We ran Boltzmann equation in r²SCAN+rVV10 on GaAl4Sb5 in Imm2 and found that its proportion of κ_L due to wave-like phonon tunnelling at room temperature (Boltzmann equation, r2SCAN) is 0.46 %, its r2SCAN Boltzmann-transport lattice thermal conductivity anisotropy (highest/lowest direction) at room temperature is 1.28, its lattice thermal conductivity along the least conductive direction at room temperature (BTE, r2SCAN) is 32.52 W/(m·K), its average frequency-normalised phonon linewidth at room temperature (Boltzmann transport, r2SCAN) is 0.35 %, its orientation-averaged phonon thermal conductivity at room temperature from r²SCAN Boltzmann transport calculations is 36.90 W/(m·K) and its average lattice thermal conductivity at room temperature for a grain size of 20 nm (r2SCAN+rVV10) is 3.9 W/(m·K).

We ran Boltzmann equation in r²SCAN on M'-type yttrium orthotantalate and found that its proportion of κ_L due to wave-like phonon tunnelling at room temperature (Boltzmann equation, r2SCAN) is 5.08 %, its r2SCAN Boltzmann-transport lattice thermal conductivity anisotropy (highest/lowest direction) at room temperature is 1.67, its lattice thermal conductivity along the least conductive direction at room temperature (BTE, r2SCAN) is 4.73 W/(m·K), its average frequency-normalised phonon linewidth at room temperature (Boltzmann transport, r2SCAN) is 1.86 % and its isotropic average of the lattice thermal conductivity at room temperature at the r2SCAN level is 6.5 W/(m·K).

When Zn3TeSe2 in Cc, No. 9 is calculated with Boltzmann equation in r²SCAN+rVV10, the proportion of κ_L due to wave-like phonon tunnelling at room temperature (Boltzmann equation, r2SCAN) is 1.73 %, the r2SCAN Boltzmann-transport lattice thermal conductivity anisotropy (highest/lowest direction) at room temperature is 1.15, the lattice thermal conductivity along the least conductive direction at room temperature (BTE, r2SCAN) is 10.34 W/(m·K), the average frequency-normalised phonon linewidth at room temperature (Boltzmann transport, r2SCAN) is 1.02 % and the orientation-averaged phonon thermal conductivity at room temperature from r²SCAN Boltzmann transport calculations is 11.22 W/(m·K).

We ran Boltzmann equation in r²SCAN+rVV10 on InSiSe3 in P-31m, No. 162 and found that its proportion of κ_L due to wave-like phonon tunnelling at room temperature (Boltzmann equation, r2SCAN) is 3.58 %, its r2SCAN Boltzmann-transport lattice thermal conductivity anisotropy (highest/lowest direction) at room temperature is 2.76, its lattice thermal conductivity along the least conductive direction at room temperature (BTE, r2SCAN) is 1.54 W/(m·K), its average frequency-normalised phonon linewidth at room temperature (Boltzmann transport, r2SCAN) is 1.78 % and its average κ_lat (r2SCAN+vdW, 300 K) is 3.4 W/(m·K).

We ran Boltzmann equation in r²SCAN+rVV10 on AgAuSiSe3 in P21/c, No. 14 and found that its proportion of κ_L due to wave-like phonon tunnelling at room temperature (Boltzmann equation, r2SCAN) is 28.53 %, its r2SCAN Boltzmann-transport lattice thermal conductivity anisotropy (highest/lowest direction) at room temperature is 1.79, its lattice thermal conductivity along the least conductive direction at room temperature (BTE, r2SCAN) is 0.37 W/(m·K), its average frequency-normalised phonon linewidth at room temperature (Boltzmann transport, r2SCAN) is 4.35 % and its orientation-averaged phonon thermal conductivity at room temperature from r²SCAN Boltzmann transport calculations is 0.49 W/(m·K).

When GdOBr (gadolinium oxide bromide) in P4/nmm, No. 129 is calculated with Boltzmann equation in r²SCAN+rVV10, the proportion of κ_L due to wave-like phonon tunnelling at room temperature (Boltzmann equation, r2SCAN) is 1.42 % and the average frequency-normalised phonon linewidth at room temperature (Boltzmann transport, r2SCAN) is 1.35 %.

We ran Boltzmann equation in r²SCAN on Zn5Ga12O2N14 in Pm, No. 6 and found that its proportion of κ_L due to wave-like phonon tunnelling at room temperature (Boltzmann equation, r2SCAN) is 0.71 %, its lattice thermal conductivity anisotropy κ_max/κ_min at room temperature (r2SCAN) is 3.9, its κ_lat along the lowest-conductivity axis (T = 300 K, r²SCAN) is 13.68 W/(m·K), its r2SCAN average phonon linewidth-to-frequency ratio at room temperature is 0.4 % and its orientation-averaged phonon thermal conductivity at room temperature from r²SCAN Boltzmann transport calculations is 37.81 W/(m·K).